Calculated properties

With r2SCAN+rVV10, we obtain for AlNbSe2I5 [C2/m] a density of 4.77 g/cm³ and a cohesive energy of 3.26 eV/atom.